Compound; Symmetry; System; Functional; Result
CuMgBa; P4/nmm; neutral magnesium vacancy defect, 24-atom simulation cell; r2SCAN; "mean radial displacement of the defect's first coordination shell (positive outward) 0.028 angstrom; maximum atomic displacement in the host lattice 0.184 angstrom"
Al4In3As7; Cm; phosphorus dopant on an arsenic site (site 1 of 7), site fraction 1/21; HSE06; "computed widest gap in the density of states around E_F 1.481 eV; computed energy of the lowest unoccupied state relative to the highest occupied state 1.481 eV"
SnCu2S2Se; Cmc21; -; PBEsol; E_form -0.33 eV atom⁻¹
ordered Sc0.25In0.25Ga0.5N; C2/m; neutral gallium vacancy defect, 32-site supercell, all Δμ = 0 relative to the elemental phases; PET-OMat-S (machine-learned potential); energy of formation 4.43 eV